Task: estimate the GGA-PBE result for Ba2O9SrTi3 (space group Pmm2) (shear strain of +4.5% between the [100] and [001] directions) (remark: doubtful: the cells may differ in a second way, such as a distortion that only some of them made, so their differences needn't come from the stated change).
Answer: hole effective mass (harmonic mean over directions) 1.296 m_e, energy difference ΔE with respect to the unstrained lattice 5.998 meV/atom and shear stress component 3.780 GPa

Q: What does GGA-PBE give for Al2NbO12Sr4Ta (space group I4/mmm) (remark: doubtful)?
A: The hole effective mass (harmonic mean over directions) is 1.381 m_e.

Q: What does PBE+D3(BJ) give for ZrPtS4 (space group P2/m) (-3% biaxial strain in the (100) plane)?
A: The hole effective mass (harmonic mean over directions) is 0.542 m_e, the energy difference ΔE with respect to the unstrained lattice is 16.79 meV/atom and the direction-averaged in-plane stress σ_ip (positive for tension) is -4.694 GPa.

Task: estimate the r2SCAN meta-GGA result for Ba3HfO9Ti2 (space group P-3m1) (remark: doubtful).
Answer: hole effective mass (harmonic mean over directions) 1.222 m_e

Q: What does DFT-LDA give for CO8Si2Sn (space group C2) (at a pressure of 6 GPa)?
A: The hole effective mass (harmonic mean over directions) is 2.710 m_e.

Task: estimate the GGA-PBE result for HfMnO3 (space group R3c) (+1.5% biaxial strain in (0001), no Poisson relaxation) (remark: doubtful).
Answer: hole effective mass (harmonic mean over directions) 6.155 m_e and energy difference ΔE with respect to the unstrained lattice 6.472 meV/atom

Task: estimate the rev-vdW-DF2 result for AlBIn2N4 (space group Cm) (remark: doubtful).
Answer: hole effective mass (harmonic mean over directions) 1.268 m_e

Q: What does GLLB-SC give for SiGe (space group P3m1) (at 1 GPa)?
A: The hole effective mass (harmonic mean over directions) is 0.169 m_e.

Q: What does GLLB-SC give for SnTe2Zn (space group R3m)?
A: The hole effective mass (harmonic mean over directions) is 0.314 m_e.

Task: estimate the r2SCAN meta-GGA result for Ge3N8Sn3 (space group Pm) (remark: doubtful).
Answer: hole effective mass (harmonic mean over directions) 2.431 m_e

Q: What does GGA-PBEsol give for F3La2Lu2N3 (space group Pm) (+2% biaxial strain in (001), no Poisson relaxation)?
A: The hole effective mass (harmonic mean over directions) is 1.190 m_e, the energy difference ΔE with respect to the unstrained lattice is 7.890 meV/atom and the direction-averaged in-plane stress σ_ip (positive for tension) is 4.293 GPa.

Q: What does WC give for YInN2 (space group R-3m) (on the lattice of ScInN2)?
A: The hole effective mass (harmonic mean over directions) is 0.405 m_e.